[DFT (r2SCAN)] Ir5CuGa4 (P4/mmm): shear modulus = 92.2 GPa, Young's modulus = 246 GPa, Poisson ratio = 0.33, density = 15.9 g/cm³, hydrostatic bulk modulus = 247 GPa, universal anisotropy index = 0.02
[DFT (r2SCAN)] V3Mo3Sn2 (R32): shear modulus = 95.8 GPa, Young's modulus = 249 GPa, Poisson ratio = 0.30, density = 8.97 g/cm³, hydrostatic bulk modulus = 205 GPa, universal anisotropy index = 0.25
[r2SCAN+rVV10] BaSrCdBiAs (Cmc21): shear modulus = 21.3 GPa, Young's modulus = 53.7 GPa, Poisson ratio = 0.26, density = 6.17 g/cm³, hydrostatic bulk modulus = 36.3 GPa, universal anisotropy index = 0.60
[DFT (r2SCAN)] La6WO12 (R-3): shear modulus = 54.3 GPa, Young's modulus = 143 GPa, Poisson ratio = 0.32, density = 6.59 g/cm³, hydrostatic bulk modulus = 131 GPa, universal anisotropy index = 0.06
[DFT (r2SCAN)] Sc5As4Te (Immm): shear modulus = 58.6 GPa, Young's modulus = 143 GPa, Poisson ratio = 0.22, density = 5.04 g/cm³, hydrostatic bulk modulus = 86.4 GPa, universal anisotropy index = 0.39
[DFT (r2SCAN)] Ca2Pd2Al (Immm): shear modulus = 30.1 GPa, Young's modulus = 78.4 GPa, Poisson ratio = 0.30, density = 4.89 g/cm³, hydrostatic bulk modulus = 64.6 GPa, universal anisotropy index = 0.43
[DFT (r2SCAN)] Ca4Au3Sb (I4/mmm): shear modulus = 25.7 GPa, Young's modulus = 66.2 GPa, Poisson ratio = 0.29, density = 7.31 g/cm³, hydrostatic bulk modulus = 52.2 GPa, universal anisotropy index = 0.04
[DFT (r2SCAN)] ordered Ba0.5Sr2.5Zn2 (P4/mmm): shear modulus = 14.4 GPa, Young's modulus = 35.1 GPa, Poisson ratio = 0.22, density = 3.98 g/cm³, hydrostatic bulk modulus = 20.5 GPa, universal anisotropy index = 0.06
[DFT (r2SCAN)] Sc3Ir2PdAl3 (P-62m): shear modulus = 26.3 GPa, Young's modulus = 74.1 GPa, Poisson ratio = 0.41, density = 7.59 g/cm³, hydrostatic bulk modulus = 137 GPa, universal anisotropy index = 3.2
[DFT (r2SCAN)] PdPt3Zn4 (I4/mmm): shear modulus = 70.3 GPa, Young's modulus = 187 GPa, Poisson ratio = 0.33, density = 14 g/cm³, hydrostatic bulk modulus = 187 GPa, universal anisotropy index = 0.65
[DFT (r2SCAN)] AmCl3 (P63/m): shear modulus = 20.2 GPa, Young's modulus = 51.7 GPa, Poisson ratio = 0.28, density = 5.73 g/cm³, hydrostatic bulk modulus = 37.6 GPa, universal anisotropy index = 0.66 [observed: density = 5.78 g/cm³ (hexagonal, 293 K)]
[DFT (r2SCAN)] MgPdZn3 (P21/m): shear modulus = 36.0 GPa, Young's modulus = 94.6 GPa, Poisson ratio = 0.31, density = 6.90 g/cm³, hydrostatic bulk modulus = 85.0 GPa, universal anisotropy index = 0.72
[DFT (r2SCAN)] Y4SnGeN2 (P-6m2): shear modulus = 62.5 GPa, Young's modulus = 156 GPa, Poisson ratio = 0.25, density = 5.96 g/cm³, hydrostatic bulk modulus = 104 GPa, universal anisotropy index = 0.03
[DFT (r2SCAN)] MgNiRh2 (P4/mmm): shear modulus = 72.7 GPa, Young's modulus = 192 GPa, Poisson ratio = 0.32, density = 9.00 g/cm³, hydrostatic bulk modulus = 175 GPa, universal anisotropy index = 2.1
[r2SCAN+rVV10] Rb2S3 (Cmc21): shear modulus = 9.8 GPa, Young's modulus = 24.9 GPa, Poisson ratio = 0.28, density = 3.01 g/cm³, hydrostatic bulk modulus = 18.4 GPa, universal anisotropy index = 0.52 [observed: density = 2.68 g/cm³]
[DFT (r2SCAN)] RbSr(CO3)F (P-6m2): shear modulus = 24.6 GPa, Young's modulus = 63.3 GPa, Poisson ratio = 0.29, density = 3.60 g/cm³, hydrostatic bulk modulus = 49.5 GPa, universal anisotropy index = 0.58
[DFT (r2SCAN)] BaAg2Ga5 (Immm): shear modulus = 23.4 GPa, Young's modulus = 61.9 GPa, Poisson ratio = 0.33, density = 6.91 g/cm³, hydrostatic bulk modulus = 58.1 GPa, universal anisotropy index = 0.84
[DFT (r2SCAN)] Sc2HfTiAs4 (P2/m): shear modulus = 68.2 GPa, Young's modulus = 167 GPa, Poisson ratio = 0.23, density = 6.55 g/cm³, hydrostatic bulk modulus = 101 GPa, universal anisotropy index = 0.69
[r2SCAN+rVV10] BaRhGa (P4/nmm): shear modulus = 18.8 GPa, Young's modulus = 47.0 GPa, Poisson ratio = 0.25, density = 6.52 g/cm³, hydrostatic bulk modulus = 22.3 GPa, universal anisotropy index = 3.4
[r2SCAN+rVV10] ZrTeS (P3m1): shear modulus = 20.7 GPa, Young's modulus = 50.9 GPa, Poisson ratio = 0.23, density = 5.15 g/cm³, hydrostatic bulk modulus = 26.8 GPa, universal anisotropy index = 2.8
[DFT (r2SCAN)] La3Ni2Ga3 (C2/m): shear modulus = 28.8 GPa, Young's modulus = 75.2 GPa, Poisson ratio = 0.31, density = 6.92 g/cm³, hydrostatic bulk modulus = 63.0 GPa, universal anisotropy index = 1.7
[r2SCAN+rVV10] C11H18O4 (P21): shear modulus = 5.9 GPa, Young's modulus = 15.2 GPa, Poisson ratio = 0.28, density = 1.34 g/cm³, hydrostatic bulk modulus = 9.7 GPa, universal anisotropy index = 1.6
[r2SCAN+rVV10] Al2P4S13 (P-1): shear modulus = 10.5 GPa, Young's modulus = 26.3 GPa, Poisson ratio = 0.26, density = 2.24 g/cm³, hydrostatic bulk modulus = 15.4 GPa, universal anisotropy index = 8.0
[r2SCAN+U] AgCoF5 (C2/c): shear modulus = 20.4 GPa, Young's modulus = 51.2 GPa, Poisson ratio = 0.25, density = 4.55 g/cm³, hydrostatic bulk modulus = 33.5 GPa, universal anisotropy index = 17
[DFT (r2SCAN)] Rb2CaCeO4 (P2/m): shear modulus = 41.4 GPa, Young's modulus = 105 GPa, Poisson ratio = 0.27, density = 4.88 g/cm³, hydrostatic bulk modulus = 74.8 GPa, universal anisotropy index = 0.49
[DFT (r2SCAN)] rock-salt VC: shear modulus = 229 GPa, Young's modulus = 555 GPa, Poisson ratio = 0.21, density = 5.87 g/cm³, hydrostatic bulk modulus = 323 GPa, universal anisotropy index = 0.05 [observed: shear modulus = 157 GPa (298 K), Young's modulus = 421.69 GPa (293 K), Poisson's ratio = 0.22 (cubic), density = 5.8 g/cm³ (given as specific gravity)]
[DFT (r2SCAN)] MgMoRh2 (P4/mmm): shear modulus = 97.3 GPa, Young's modulus = 247 GPa, Poisson ratio = 0.27, density = 9.22 g/cm³, hydrostatic bulk modulus = 175 GPa, universal anisotropy index = 0.57
[r2SCAN+rVV10] La4N3 (R-3m): shear modulus = 24.3 GPa, Young's modulus = 65.5 GPa, Poisson ratio = 0.35, density = 6.52 g/cm³, hydrostatic bulk modulus = 72.1 GPa, universal anisotropy index = 4.3
[DFT (r2SCAN)] NaBiF6 (R-3): shear modulus = 9.3 GPa, Young's modulus = 21.8 GPa, Poisson ratio = 0.18, density = 4.59 g/cm³, hydrostatic bulk modulus = 10.0 GPa, universal anisotropy index = 5.0
[r2SCAN+rVV10] Ba7Bi4O (C2/m): shear modulus = 11.1 GPa, Young's modulus = 28.8 GPa, Poisson ratio = 0.29, density = 5.74 g/cm³, hydrostatic bulk modulus = 22.7 GPa, universal anisotropy index = 0.82
[DFT (r2SCAN)] Sc4Co3Ni (P4/mmm): shear modulus = 65.4 GPa, Young's modulus = 162 GPa, Poisson ratio = 0.24, density = 5.52 g/cm³, hydrostatic bulk modulus = 102 GPa, universal anisotropy index = 0.01
[DFT (r2SCAN)] ordered In0.25Ga0.5Al0.25 (Pmmm): shear modulus = 13.4 GPa, Young's modulus = 37.4 GPa, Poisson ratio = 0.39, density = 5.91 g/cm³, hydrostatic bulk modulus = 56.6 GPa, universal anisotropy index = 2.0